First-principles data

MgIn2Te2Se2 [#5] | hybrid DFT (HSE06) | electronic permittivity 6.57 | refractive index 2.56 | birefringence 0.094 | reflectance below the gap 0.193 | electronic polarisability 34.5 Å³ per formula unit
ZnCr2Se2S2 [F-43m] | DFT (r2SCAN) | theoretical least direct gap 1.43 eV
ordered Bi2Te2.5S0.5 [#8] | r2SCAN+rVV10 | theoretical least direct gap 0.67 eV | theoretical band gap with spin-orbit coupling 0.00 eV
BiAlSeCl4 [#82], temperature: 300 K | r2SCAN+rVV10 | frequency below which heat is carried (50%) 16 cm-1 | frequency below which heat is carried (90%) 41 cm-1